α-AlF3(01-12) with an added AlF3 monomer, reaction Al* + F* + HNMe2(g) → Al(NMe2)* + HF(g) at the added Al atom (originally bonded to 5 F), 1.92 nm² slab cell by rev-vdW-DF2//r²SCAN+rVV10 (remark: not checked against measurements) => reaction energy of the ligand's uptake 0.32 eV
a-SiC:H with 42 at.% H (modeled as Si40C44H60), reaction Si-H + H2 → Si-H + H2 of one molecule with one Si-H bond, at one 1.5 Å bond picked as typical, with the attacked Si bonded to 1 H and 3 C, and the leaving H to 1 Si, in the product by r²SCAN+rVV10 (remark: the glass is a bond-switching model) => net atomic charge on the attacked Si (Bader) 2.65 e, atoms-in-molecules (AIM) net charge of the molecule's attacking hydrogen -0.67 e
bare W(110) surface, reaction BuPO3H2 → C4H10O3P* + H* (by C-H scission; BuPO3H2 = butylphosphonic acid), supercell area 1.13 nm², p_gas = 10 Pa by transition-state theory on optB88-vdW//r²SCAN+rVV10 (remark: r2SCAN+rVV10 missed its lab check on sticking probabilities; assumes that the H is carried off; with estimated vibrations) => log10 of the site-normalized net reaction rate in s⁻¹ at 150 °C, with competing channels neglected 3.4, log10 of the site-normalized net reaction rate in s⁻¹ at 250 °C, with competing channels neglected 4.2, log10 of the site-normalized net reaction rate in s⁻¹ at 350 °C, with competing channels neglected 4.2, log10 of the site-normalized net reaction rate in s⁻¹ at 450 °C, with competing channels neglected 4.1
tetragonal tin monoxide, B interstitial (B_i) by r²SCAN+rVV10 => shortest B–O separation, defect charge +1 1.37 angstrom
thiophene adsorbed on Si(100)-(2×1), with one Cl on each dimer atom, molecular adsorption, coverage 0.85 nm⁻² by r²SCAN+rVV10 => deformation energy of the surface 0.00 eV, adsorbate distortion energy 0.00 eV, interaction energy between the deformed adsorbate and the deformed surface -0.28 eV, non-local van der Waals contribution to the adsorption energy -0.19 eV
wurtzite ZnO doped with 8.33% Ca on the cation sites, (0001) thin film under -3% biaxial strain, one quasirandom Zn44Ca4O48 supercell by DFT-r2SCAN (remark: not checked against measurements) => electromechanical coupling coefficient k_t² 4.4 %
InGaZnO4 (P2/m), Si on Ga's site next to Zn on Ga's site, Ga and Zn ordered in rows, charge +1, spin 1/2, about C1 symmetry, nucleus: O with 2 Ga at 1.91 to 2.14 Å and 2 Zn at 1.98 to 2.01 Å, 2.64 Å from the atom with the most spin by DFT-HSE06 => isotropic hyperfine interaction with the oxygen-17 nucleus -11.5 MHz, ¹⁷O dipolar hyperfine coupling T (A∥ = a_iso + 2T) -11.2 MHz, ¹⁷O nuclear quadrupole coupling e²Qq/h -2.47 MHz, nuclear quadrupole coupling asymmetry η 0.84, Voronoi spin population of the atom 0.062 electrons, s contribution to the site's PAW-sphere spin magnetisation 0.002 electrons
single absorbed water molecule in amorphous Ga2O3 (as H2O or 2 OH), at a site beside a void where it rests at charge 0 as two hydroxyls, with O bonded to Ga at 1.88 Å, Ga at 1.95 Å, and O bonded to Ga at 1.99 Å, Ga at 2.03 Å, Fermi level at the conduction band minimum, against water vapour by HISS (remark: a learned potential made the glass; not checked against measurements, and a related check on crystals missed; without dispersion; one site in one model; includes a lasting rearrangement of the glass) => E_f (q = 0) -0.74 eV
reaction Ru(PhEt)(chd)* + O* → Ru(chd)* + cyclo[C(CH2CH3)(O)CHCHCHCHCH]* on Ru(0001), PhEt: ethylbenzene, chd: 1,3-cyclohexadiene by rev-vdW-DF2 (remark: this method puts whole depositions too far uphill) => ΔE_rxn (species adsorbed separately) -1.08 eV
O vacancy holding two H in amorphous Ga-Zn oxide (Ga:Zn = 1:2), mean across sites by DFT-r2SCAN (remark: a learned potential made the glass; not checked against measurements) => ΔE per H for filling the vacancy from H2(g), q = 0 (empty) → 0 (filled), EF = E_CBM (negative = favorable) -0.03 eV, ΔE per H for filling the vacancy from H2(g), q = +2 (empty) → 0 (filled), EF = E_CBM (negative = favorable) -0.19 eV
gas-phase dissociative ionization e⁻ + BHMeCl → BHMe + Cl⁺ + 2 e⁻ by r²SCAN-D4//ωB97X-D3(BJ) (remark: not checked against measurements) => thermochemical onset at 0 K 18.27 eV
reaction TiI* → Ti* + I* on Si/Ti-terminated C54-TiSi2(131) (axes a < b < c) by harmonic transition-state theory on r²SCAN+rVV10//rev-vdW-DF2 (remark: the same calculation in rev-vdW-DF2 missed its lab check on barriers) => log₁₀ of the forward rate constant kf (s⁻¹) at 200 °C 4.1, log₁₀ of the forward rate constant kf (s⁻¹) at 300 °C 5.5, log₁₀ of the forward rate constant kf (s⁻¹) at 400 °C 6.5, log10 of the reverse rate coefficient in s⁻¹ per surface site at 300 °C, for unit coverages of the reacting species 12.5